First-principles data

the transition state of the gas-phase ligand exchange Ir(acac)3 + BH3 → IrH(acac)2 + BH2OC(CH3)(CHC(CH3)(O)) (singlet path, step 2 of 2; acac: acetylacetonate) was studied in ωB97X-D3(BJ), where its r(Ir–O) of the scissile bond equals 2.05 Å, its MBO of the Ir–O bond that breaks in the reaction equals 0.41, its r(B–H) of the scissile bond equals 1.88 Å, its MBO of the B–H bond that breaks in the reaction equals 0.18, its Ir–H distance (bond formed in the reaction) equals 1.60 Å and its Ir-H MBO (bond formed on reaction) equals 0.79. the reaction CH2OH* → CHOH* + H* on Al/Ru-terminated RuAl(110) was studied in harmonic transition-state theory on RPBE//rev-vdW-DF2, where its 200 °C forward rate constant, log10(k/s⁻¹) equals 12.8, its 300 °C forward rate constant, log10(k/s⁻¹) equals 12.8, its 400 °C forward rate constant, log10(k/s⁻¹) equals 12.9 and its log10 of the backward rate constant in site⁻¹ s⁻¹ at 300 °C and unit coverages equals 7.1. Within r2SCAN meta-GGA, an O atom (bonded to 2 Ga and 1 Zn; 3.84 Å from the defect) at an O vacancy with one H 3.8 Å away (charge -1; as H on metal; the missing O was bonded to 3 Ga; the metals nearest to the vacant site are Ga at 1.4 Å, In at 2.1 Å, Zn at 2.4 Å, Ga at 3.3 Å and Ga at 3.4 Å) in In-Ga-Zn oxide (amorphous, 1:3:2 metal atomic ratio) (remark: such values missed their lab check; a learned potential made the glass; metals trap two of the electrons, and in HSE06 such forms are almost never as stable as charge +1) is found to have a ¹⁷O NMR quadrupolar coupling parameter C_Q of 6.01 MHz and a η (EFG) of 0.62. Within harmonic transition-state theory on optB88-vdW//rev-vdW-DF2, the surface step Rh(CH2CHCH2)(CO)2(ads) → Rh(CH2CHCH2)(CO)(ads) + CO(ads) on Al/Rh-terminated RhAl(110) with a preadsorbed H coverage of 7.9 nm⁻² (in-plane cell area 1.01 nm²) (remark: the same calculation in rev-vdW-DF2 missed its lab check on clean surfaces' barriers; may be too fast, as any rise to the separated fragments isn't counted) is found to have a 200 °C forward rate constant, log10(k/s⁻¹) of 8.6, a 300 °C forward rate constant, log10(k/s⁻¹) of 9.3, a 400 °C forward rate constant, log10(k/s⁻¹) of 9.9 and a decadic logarithm of the reactive sticking coefficient at 300 °C in the absence of blocking by the layer of 0.0.